At the r2SCAN on r2SCAN+rVV10 geometries level, a surface N atom (bonded to 2 H and Al, and to B of the adsorbate; donating 2 H bonds to N; 0.1 Å above the adsorbate-free surface's top heavy atom) beside intact adsorbed BCl3 on AlN(10-10) with 1 ML of NH2 on Al and 1 ML of H on N (1 ML = one per top-layer atom of that element) (coverage 1.08 per nm²) shows a ground-state q_Bader(N) of -1.72 e and a Q_Bader of N (final state, incl. core-hole charge) of -1.53 e.
According to r2SCAN on r2SCAN+rVV10 geometries, an N atom (bonded to 2 C and Hf, and to Si of the surface) of intact adsorbed HfCp(NMe2)3 on amorphous SiO2 with 4.1 F per nm² (coverage 0.69 per nm²) (remark: one small patch, and a learned potential made the glass; the surface is metastable, as it has a lower form) has a ground-state q_Bader(N) of -1.43 e, a Q_Bader of N (final state, incl. core-hole charge) of -1.28 e and a number of electrons gained by the adsorbate on core-hole formation from Bader analysis, which overestimates the charge transfer of 0.14.